Compound	Symmetry	Case	Theory	net magnetization [μB/atom]
tetragonal Ti<sub>5</sub>NiGa<sub>4</sub>(110) slab	P4/mmm	film thickness 3.9 Å	DFT (PBEsol)	0.40